{"compound": "monoclinic HfO2", "space_group": "P21/c", "system": "Y on Hf's site next to Y on Hf's site, charge -1, spin 1/2, about C1 symmetry, nucleus: O with 2 Hf at 1.99 to 2.12 Å and 1 Y at 2.17 Å, 2.9 Å from the atom with the most spin", "method": "PBEsol on HSE06 geometries", "remark": "a lower, rearranged state exists", "isotropic ¹⁷O hyperfine constant A_iso [MHz]": -4.77, "A_dip(¹⁷O) (A∥ = A_iso + 2A_dip) [MHz]": -8.13, "¹⁷O quadrupole coupling constant [MHz]": -1.27, "local spin population from Voronoi analysis [electrons]": 0.052}